{"compound": "Zn2Cd4Se3Te3", "space_group": "Cm", "method": "r2SCAN", "formation energy per atom [eV/atom]": -0.66}
{"compound": "Ga6AsP5", "space_group": "C222", "method": "r2SCAN", "formation energy per atom [eV/atom]": -0.51}